DFT results

According to r²SCAN, the Sn$_{2}$Hf$_{5}$ (0001) surface (P-3m1) has an electron work function of 3.46 eV. At the r²SCAN level, the (01-12) surface of Zr3N2 (R-3c) shows an electron work function of 2.94 eV. At the r²SCAN level, the (11-20) surface of Cu2Cd2In (P-3m1) shows an electron work function of 4.39 eV. According to r²SCAN, the ordered Mg$_{1.5}$Zn$_{0.5}$Au (1 0 0) surface (Cmmm) has an electron work function of 3.95 eV. At the r²SCAN level, the Ir$_{2}$MoTi$_{3}$ (1 0 0) surface (Cmmm) shows an electron work function of 4.68 eV. At the r²SCAN level, the Ru$_{3}$MnTi$_{4}$ (1 1 3) surface (P4/mmm) shows an electron work function of 3.76 eV. According to r²SCAN, the Pt$_{5}$Co$_{24}$ (1 0 0) surface (I-43m) has an electron work function of 4.84 eV. According to r²SCAN, the GaNb$_{6}$Ta (2 0 1) surface (Pm-3) has an electron work function of 4.21 eV. At the r²SCAN level, the monoclinic Pt$_{3}$Si (1 1 0) surface shows an electron work function of 5.42 eV. According to r²SCAN, the Ga$_{3}$Zn$_{2}$Tb$_{2}$ (1 9 0) surface (Cmcm) has an electron work function of 4.07 eV. At the r²SCAN level, the In$_{4}$Ir$_{4}$Ba$_{3}$ (1 1 0) surface (I-43m) shows an electron work function of 2.38 eV. At the r2SCAN+rVV10 level, the (001) surface of Ca3CuSi2 (Pnma) shows an electron work function of 3.23 eV.